Calculated properties

formula, space group, system, functional, result
Y2Ir2O7, Fd-3m, "Se substituting for O (next to 2 Ir), 1 in 28", optPBE-vdW, DOS within ~0.4 eV of EF 0.465 states/eV per atom
AlGa6N3P4, R3m, "N_P^0 (site 2 of 4), simulation box of 56 atoms", DFT (r2SCAN), mean outward relaxation of the nearest neighbours around the defect -0.267 Å; largest displacement magnitude among host-lattice atoms 0.358 Å